DFT results

* Cu3PSe2S2 (Pmn21), at 300 K: r2SCAN lattice thermal conductivity (a) 2.7 W/(m K), lattice thermal conductivity (b) 2.2 W/(m K), lattice thermal conductivity (c) 3.0 W/(m K)
* Li₃KB₄O₈ (#148), for T = 600 K: r2SCAN lattice thermal conductivity (a) 1.6 W/(m K), lattice thermal conductivity (b) 1.6 W/(m K), lattice thermal conductivity (c) 1.4 W/(m K)
* In₂BiSbTe₄ (#10), for T = 300 K: r²SCAN+rVV10 lattice thermal conductivity (a) 1.4 W/(m K), lattice thermal conductivity (b) 1.5 W/(m K), lattice thermal conductivity (c) 1.2 W/(m K)
* ZnMg₂TeO₆ (#146), for T = 300 K: r2SCAN lattice thermal conductivity (a) 7.2 W/(m K), lattice thermal conductivity (b) 7.2 W/(m K), lattice thermal conductivity (c) 6.9 W/(m K)
* NbBO₄ (#141), for T = 600 K: r2SCAN lattice thermal conductivity (a) 15 W/(m K), lattice thermal conductivity (b) 15 W/(m K), lattice thermal conductivity (c) 19 W/(m K)
* NiY₂B₄O₁₀ (#14), for T = 600 K: r²SCAN+U lattice thermal conductivity (a) 6.0 W/(m K), lattice thermal conductivity (b) 5.8 W/(m K), lattice thermal conductivity (c) 6.8 W/(m K)
* CrPrTeO₆ (#163), for T = 600 K: r²SCAN+U lattice thermal conductivity (a) 4.2 W/(m K), lattice thermal conductivity (b) 4.2 W/(m K), lattice thermal conductivity (c) 3.4 W/(m K)
* AgMnSnS4 (Imma), at 300 K: r2SCAN lattice thermal conductivity (a) 2.1 W/(m K), lattice thermal conductivity (b) 2.7 W/(m K), lattice thermal conductivity (c) 1.9 W/(m K)
* Be₂MgTe₃ (#9), for T = 600 K: r²SCAN+rVV10 lattice thermal conductivity 6.8 W/(m K), isotopically pure lattice thermal conductivity 7.2 W/(m K), lattice thermal conductivity in 100 nm grains 4.1 W/(m K), lattice thermal diffusivity 4.4 mm²/s, isochoric heat capacity 1.55 MJ/(m³ K), heat capacity weighted anharmonic linewidth percent of frequency 1.6
* lead metaarsenite (#14), for T = 600 K: r2SCAN lattice thermal conductivity 0.69 W/(m K), isotopically pure lattice thermal conductivity 0.69 W/(m K), lattice thermal conductivity in 100 nm grains 0.64 W/(m K), lattice thermal diffusivity 0.31 mm²/s, isochoric heat capacity 2.22 MJ/(m³ K), heat capacity weighted anharmonic linewidth percent of frequency 7.3
* BiCa₄AsO (#107), for T = 600 K: r2SCAN lattice thermal conductivity (a) 1.7 W/(m K), lattice thermal conductivity (b) 1.7 W/(m K), lattice thermal conductivity (c) 1.1 W/(m K)
* calcium magnesium diphosphate (#2), for T = 300 K: r2SCAN lattice thermal conductivity 2.2 W/(m K), isotopically pure lattice thermal conductivity 2.2 W/(m K), lattice thermal conductivity in 100 nm grains 1.9 W/(m K), lattice thermal diffusivity 0.92 mm²/s, isochoric heat capacity 2.36 MJ/(m³ K), heat capacity weighted anharmonic linewidth percent of frequency 3.2
* lithium zinc antimonide (#216), for T = 300 K: r2SCAN lattice thermal conductivity 5.7 W/(m K), isotopically pure lattice thermal conductivity 5.8 W/(m K), lattice thermal conductivity in 100 nm grains 4.1 W/(m K), lattice thermal diffusivity 3.2 mm²/s, isochoric heat capacity 1.81 MJ/(m³ K), heat capacity weighted anharmonic linewidth percent of frequency 1.8
* brownmillerite GaMnCa₂O₅ (#62), for T = 300 K: r²SCAN+U lattice thermal conductivity 3.8 W/(m K), isotopically pure lattice thermal conductivity 3.8 W/(m K), lattice thermal conductivity in 100 nm grains 3.1 W/(m K), lattice thermal diffusivity 1.4 mm²/s, isochoric heat capacity 2.70 MJ/(m³ K), heat capacity weighted anharmonic linewidth percent of frequency 2.9
* Y3MgAlS7 (P63), at 600 K: r2SCAN lattice thermal conductivity (a) 0.95 W/(m K), lattice thermal conductivity (b) 0.95 W/(m K), lattice thermal conductivity (c) 1.5 W/(m K)
* TaOBr₂Cl (#12), for T = 600 K: r²SCAN+rVV10 lattice thermal conductivity 1.5 W/(m K), isotopically pure lattice thermal conductivity 1.5 W/(m K), lattice thermal conductivity in 100 nm grains 1.4 W/(m K), lattice thermal diffusivity 0.90 mm²/s, isochoric heat capacity 1.62 MJ/(m³ K), heat capacity weighted anharmonic linewidth percent of frequency 7.2
* vanadyl trifluoride (#7), for T = 300 K: r²SCAN+rVV10 lattice thermal conductivity 1.6 W/(m K), isotopically pure lattice thermal conductivity 1.6 W/(m K), lattice thermal conductivity in 100 nm grains 1.5 W/(m K), lattice thermal diffusivity 0.61 mm²/s, isochoric heat capacity 2.56 MJ/(m³ K), heat capacity weighted anharmonic linewidth percent of frequency 4.2
* YBiNi2O6 (R3), at 600 K: r²SCAN+U lattice thermal conductivity (a) 3.9 W/(m K), lattice thermal conductivity (b) 3.9 W/(m K), lattice thermal conductivity (c) 3.9 W/(m K)
* InSnSe (P-3m1), at 300 K: r²SCAN+rVV10 (remark: metallic, and in good metals electrons carry most of the heat; the lattice part leaves out scattering by electrons, so may be too high) lattice thermal conductivity 4.2 W/(m K), isotopically pure lattice thermal conductivity 4.2 W/(m K), lattice thermal conductivity in 100 nm grains 2.7 W/(m K), lattice thermal diffusivity 3.3 mm²/s, isochoric heat capacity 1.27 MJ/(m³ K), heat capacity weighted anharmonic linewidth percent of frequency 1.5
* RuLaSr₂O₆ (#14), for T = 300 K: r2SCAN lattice thermal conductivity 2.1 W/(m K), isotopically pure lattice thermal conductivity 2.1 W/(m K), lattice thermal conductivity in 100 nm grains 1.7 W/(m K), lattice thermal diffusivity 0.90 mm²/s, isochoric heat capacity 2.35 MJ/(m³ K), heat capacity weighted anharmonic linewidth percent of frequency 3.7
* Ba₂CoAs₂O₈ (#2), for T = 300 K: r²SCAN+U lattice thermal conductivity 2.0 W/(m K), isotopically pure lattice thermal conductivity 2.0 W/(m K), lattice thermal conductivity in 100 nm grains 1.6 W/(m K), lattice thermal diffusivity 1.0 mm²/s, isochoric heat capacity 1.94 MJ/(m³ K), heat capacity weighted anharmonic linewidth percent of frequency 3.5
* Ga₄BaSb₂O₁₂ (#87), for T = 300 K: r2SCAN lattice thermal conductivity 5.6 W/(m K), isotopically pure lattice thermal conductivity 5.6 W/(m K), lattice thermal conductivity in 100 nm grains 3.8 W/(m K), lattice thermal diffusivity 2.2 mm²/s, isochoric heat capacity 2.55 MJ/(m³ K), heat capacity weighted anharmonic linewidth percent of frequency 1.6
* V₄Ag₂SrO₁₂ (#125), for T = 300 K: r2SCAN lattice thermal conductivity (a) 1.4 W/(m K), lattice thermal conductivity (b) 1.4 W/(m K), lattice thermal conductivity (c) 1.4 W/(m K)
* AlCu₂Se₂S (#9), for T = 300 K: r2SCAN (remark: metallic, and in good metals electrons carry most of the heat; the lattice part leaves out scattering by electrons, so may be too high) lattice thermal conductivity 8.0 W/(m K), isotopically pure lattice thermal conductivity 8.1 W/(m K), lattice thermal conductivity in 100 nm grains 3.3 W/(m K), lattice thermal diffusivity 4.3 mm²/s, isochoric heat capacity 1.89 MJ/(m³ K), heat capacity weighted anharmonic linewidth percent of frequency 1.6